Computed values

α-cristobalite SiO2(101) slab bearing 4.9 single silanols (≡Si-OH) per square nanometer of surface, band of the bend of OH bonded to Si (the 2nd highest in wavenumber of 3 such; 2 modes per cell) at the reacting site after the step Si-O-H* + HfCl4 → Si-O-HfCl3* + HCl (earlier: SiCl4 binds at O-H and loses Cl as HCl, then H2O replaces the grafted group's Cl with OH, releasing HCl (three times)), 1.6 nm² cell by DFT (PBEsol) (remark: not checked against measurements; the product may have lower forms; rough, from few k-points) → in-plane IR intensity per cell (x + y) 360 km/mol
a-InGaZnO4 surface at a coverage of 6.9 OH/nm², band of the bend of OH bonded to two Zn (the lower in wavenumber of 2 such; one mode per cell) at the reacting site before the step O-H* + Si(OEt)4 → O-Si(OEt)3* + EtOH, 1.2 nm² cell by DFT (PBEsol) (remark: not checked against measurements; one small patch, and a learned potential made the glass; less sure, as it couples to atoms that were held; rough, from few k-points) → in-plane IR intensity per cell (x + y) 89 km/mol
(001)-oriented silicon (2×1 surface, bare apart from the active site), band of the bend of SnH bonded to three Si (2 modes per cell) at the reacting site before the step H* + H* → H2(g) (at the two atoms of one dimer (Si-H and Sn-H)), 2.4 nm² cell by r2SCAN+rVV10 (remark: not checked against measurements) → IR band intensity per simulation cell (electric field along the surface normal) 0.6 km/mol
(10-10)-oriented β-Si3N4 with 4.5 NH2 and 4.5 NH surface species per nm², band of the N-H stretch of weakly hydrogen-bonded NH bonded to two Si (3 modes per cell) at the reacting site after the step N-H* + HfCl4 → N-HfCl3* + HCl, 1.3 nm² cell by DFT (PBEsol) (remark: not checked against measurements; the product may have lower forms; rough, from few k-points) → in-plane IR intensity per cell (x + y) 350 km/mol